Computed values

Crystal  Space group  Case  measured  Method  Remark  Result
sodium ruthenium gallium carbide NaRu2Ga2C  #123  -  -  DFT (r2SCAN)  -  formation energy -0.09 eV/atom
cobalt monoboride (CoB)  #62  -  band gap = 0 eV (a metal, no gap)  hybrid DFT (HSE06)  -  calculated band gap 0.11 eV
SrSbSe3  #19  -  -  r2SCAN+rVV10  -  shear modulus 18 GPa; Young's modulus 47 GPa
palladium gold bismuth antimonide Pd3AuBi6Sb2  #148  -  -  r2SCAN+rVV10  -  net magnetic moment 0.00 μB/atom
ZrIrSi  Pnma  (013) surface  -  DFT (r2SCAN)  -  work function 4.14 eV
barium cadmium sulfide Ba2CdS3  #62  (001) facet  -  band alignment (HSE06, as a correction to r2SCAN+rVV10)  from the mean of two faces 1.1 eV apart  limiting barrier from InP by HSE06 -0.24 eV; barrier for holes from InP by HSE06 at the most stable face -0.24 eV; barrier for electrons from InP by HSE06 at the most stable face 1.98 eV
barium lanthanum silver telluride BaLaAgTe3  #63  (010) facet  -  DFT (r2SCAN)  -  surface energy 0.42 J/m2
GdZnGe  P63/mmc  (10-14) surface  -  DFT (r2SCAN)  -  surface energy 1.17 J/m2
LuMg2SbO6  #146  (2-1-16) facet  -  DFT (r2SCAN)  -  surface energy 1.69 J/m2
intermetallic LiRh3Zn4  #139  -  -  DFT (r2SCAN)  -  volume 13.2 Å³/atom
Th3InC2  P63/mmc  -  -  DFT (r2SCAN)  -  volume 23.6 Å³/atom
La3Si4  Immm  -  -  DFT (r2SCAN)  -  bulk modulus 78 GPa
Ni8Si2As  #12  -  -  r2SCAN+rVV10  -  bulk modulus 195 GPa
SrMg2Pd  Cmcm  (010) surface  -  DFT (r2SCAN)  -  surface energy 0.61 J/m2
Tl2GeO3  #36  -  -  hybrid DFT (HSE06)  -  calculated band gap 3.32 eV
titanium gallium oxide Ti6Ga2O  #164  (0001) facet  -  DFT (r2SCAN)  -  surface energy 1.88 J/m2